Simulation summary

pyrochlore Zr2Ce2O7 by r2SCAN+U → Ce atomic magnetic moment μ(Ce) 0.93 Bohr magnetons
PuLa2Rb3Te6 (space group C2/m) by r2SCAN+rVV10 → Pu atomic magnetic moment μ(Pu) 4.98 Bohr magnetons